Crystal  System  Functional  Remark  Arrhenius activation energy for molecular desorption (250 °C) [eV]  Common logarithm of k_des in s⁻¹ for the molecularly adsorbed species leaving intact at 150 °C  Common logarithm of k_des in s⁻¹ for the molecularly adsorbed species leaving intact at 250 °C  Common logarithm of k_des in s⁻¹ for the molecularly adsorbed species leaving intact at 350 °C
methylated amorphous SiO2 (a model of SiOCH), with 2.8 Si-CH3 and 1.4 OH per nm²  bis(cyclopentadienyl)cobalt adsorbed on a full inhibitor layer of bis(dimethylamino)dimethylsilane (bound by SiMe2(NMe2)2 + H* → SiC4H12N* + C2H7N; 0.7 per nm²), 1.45 nm² cell  transition-state theory on rev-vdW-DF2//r²SCAN+rVV10  not checked against measurements; one patch of a glass that a learned potential made; the slab may have a lower form; with estimated vibrations  0.46  10.7  11.8  12.5